| compound | symmetry | system | functional | remark | result |
|---|---|---|---|---|---|
| MgZnO2 | R-3m | [0001] axis strained uniaxially by -0.8% | GGA-PBEsol | - | V/N 9.5 Å3/atom |
| HfZrTiN3 | P6_3mc | - | GGA-PBEsol | - | bulk modulus K 273 GPa |
| In2MnZnF6 | Fm-3m | - | GGA-PBEsol | - | VRH shear modulus G 23.74 GPa; VRH Young's modulus 64.75 GPa; elastic constant C11 117.6 GPa; elastic constant C12 59.69 GPa; elastic constant C44 20.80 GPa; highest spin magnetic moment among all atomic sites 4.326 μ_B |
| ZrPdIn | Cmcm | - | HSE | - | computed bandgap energy 0.00 eV |
| Sb2SO6 | C2/c | -1.5% biaxial strain in the (010) plane | GLLB-SC | - | computed bandgap energy 5.26 eV |
| La6Sc2SO | Fm-3m | - | MACE-MPA-0 (machine-learned potential) | - | θ_D^el 236.9 K |
| Ti3MgC | Pm-3m | - | LDA | without LO-TO splitting | highest phonon wavenumber at q = 0 (without LO–TO splitting) 672 cm^-1 |
| LaTiTaO6 | P-31c | under biaxial strain of +1% in the (0001) plane, other dimensions fixed | r²SCAN | without LO-TO splitting | highest phonon wavenumber at q = 0 (without LO–TO splitting) 742 cm^-1 |
| Hf8AlPb3 | P422 | - | GGA-PBEsol | doubtful | formation energy referenced to the I4/mcm phases of Hf2Pb and Hf2Al -29.16 meV per atom |
| TaWCN | Pmn2_1 | - | revTPSS | - | density of states within about 0.2 eV of the Fermi energy 0.281 states/eV per atom |
| Cd2HfO4 | C2/m | - | HSE | - | formation energy per atom -2.08 eV per atom |
| RbNaTiO3 | Cmcm | - | LDA | - | formation energy per atom -2.72 eV per atom |
| InBiTa2O8 | P-1 | +1.6% equibiaxial strain in (001) | r²SCAN | - | strain energy per atom 4.992 meV per atom; ⟨σ_∥⟩ (tension positive) 3.793 GPa |
| BaNiSnGe2 | I4mm | - | AM05 | - | V/N 21.5 Å3/atom |
| CsMgBiBr6 | P312 | - | SOGGA | - | elastic constant C33 13.15 GPa; elastic constant C44 5.17 GPa; Hill-averaged Poisson ratio 0.339; polycrystalline longitudinal sound velocity 2.182 km s⁻¹; transverse wave speed c_T in a polycrystalline solid 1.076 km s⁻¹; θ_D^el 105.9 K |
| Ti2CdCl4 | C2/m | P = 2 GPa | rVV10 | without LO-TO splitting | highest phonon wavenumber at q = 0 (without LO–TO splitting) 379 cm^-1 |
| RuCoNiAl3 | P4mm | under biaxial strain of +2% in the (110) plane, other dimensions fixed | WC | - | density of states within about 0.2 eV of the Fermi energy 0.410 states/eV per atom |
| Ba2Y2O5 | C2/m | - | r²SCAN+D3(BJ)-ATM | - | mean high-frequency relative permittivity 3.913; long-wavelength index of refraction (isotropic average) 1.978 |
| Sr2SnI6 | C2/m | -1.5% biaxial strain in the (001) plane | PET-OMat-S+D3(BJ) (machine-learned potential) | - | lowest zone-center optical phonon frequency (negative if imaginary) 20.96 cm^-1 |
| Mg4Bi2O | I4/mmm | - | MACE-MPA-0 (machine-learned potential) | - | formation energy per atom -0.89 eV per atom |
| SnSi3 | P-3m1 | - | GGA-PBEsol | - | V/N 23.3 Å3/atom |
| In5AsSb4 | I-4m2 | - | PET-MAD-S 1.6 (machine-learned potential) | - | elastic constant C44 29.68 GPa; Hill-averaged Poisson ratio 0.291; hardness (Vickers, empirical estimate) 3.353 GPa; polycrystalline longitudinal sound velocity 3.664 km s⁻¹; transverse wave speed c_T in a polycrystalline solid 1.988 km s⁻¹; θ_D^el 204.7 K |
| Cd5Se4Te | R3m | - | Stillinger-Weber (force field) | - | VRH shear modulus G 27.57 GPa; VRH Young's modulus 69.90 GPa; elastic constant C11 87.75 GPa; elastic constant C12 31.59 GPa; elastic constant C13 29.51 GPa; elastic constant C33 94.84 GPa |
| Mg6Ti2NbPb3 | C2/m | - | LDA | - | density of states within about 0.4 eV of the Fermi energy 0.701 states/eV per atom; formation energy referenced to the P4/mmm phases of Mg2TiPb and Mg2NbPb -2.151 meV per atom |
| Ca3Ga2Sb4 | C2/c | - | HSE | - | V/N 29.8 Å3/atom |
| Si2CGe | P-4m2 | [100] axis strained uniaxially by -1.5% | HSE | - | strain energy per atom 2.629 meV per atom; applied uniaxial stress (σ > 0 for tension) -3.699 GPa |
| Lu3InN | Pm-3m | fixed Sc3InN cell | WC | - | density of states within about 0.2 eV of the Fermi energy 0.297 states/eV per atom |
| AgTlO2 | C2/m | - | r²SCAN | - | computed bandgap energy 0.00 eV |
| Al5AsSb4 | Imm2 | - | LDA | - | computed lowest direct bandgap 0.894 eV |
| La2Pd2PNO2 | P4mm | - | PBEsol+DMFT | - | highest long-lived on-site d-electron moment in the paramagnetic (PM) phase 0.000 μ_B; largest instantaneous d-electron local moment 0.861 μ_B; quasiparticle mass renormalization 1.023 |
| MgYSiGe2 | P3m1 | - | WC | - | density of states within about 0.2 eV of the Fermi energy 0.333 states/eV per atom |
| Sn2Se3S | Fmm2 | fixed Pb2Se3S cell | r²SCAN | without LO-TO splitting | highest phonon wavenumber at q = 0 (without LO–TO splitting) 355 cm^-1 |